crystal  symmetry  method  remark  ΔE_mix vs. P-31m SrBi2O6 and P-31m BaBi2O6 [meV atom⁻¹]
Ba1 Bi4 O12 Sr1  C2/m  r2SCANh  doubtful: it includes the strain energy of another functional's geometry  6.391